crystal  system  method  Si 2p3/2 core ionization energy (relative to the vacuum level of the surface with no adsorbate, calibrated using one experimental peak) [eV]  Si 2p3/2 chemical shift referenced to the substrate's own Si 2p3/2 line [eV]  initial-state Si 2p3/2 chemical shift referenced to the substrate signal [eV]  final-state contribution to the Si 2p3/2 core-level shift relative to the substrate peak [eV]
bare Si(100), with buckled dimers (p(2×2))  surface Si atom (bonded to 3 Si, and to O of the adsorbate; 0.4 Å below the adsorbate-free surface's top heavy atom) beside intact adsorbed EtCOOH, coverage 0.85 per nm²  r²SCAN ΔSCF on r²SCAN+rVV10 geometries  104.67  0.43  0.18  0.25